r2SCAN+rVV10 run on unsupported (001) nanosheet of 2 cation layers taken from the Pbcn polymorph of SnO2 (isostructural with α-PbO2), hkl relative to a 4.7 Å × 5.7 Å × 5.2 Å cell, unpassivated (remark: not checked against measurements; the film left that phase as it relaxed, and what it became depends on the search) finished: excess stress per face along the cell's 4.72 Å edge (positive if tensile) = 2.23 N/m, excess stress per face perpendicular to the cell's 4.72 Å edge (positive if tensile) = 2.62 N/m, magnitude of the shear excess stress per face along the cell's 4.72 Å edge = 0.00 N/m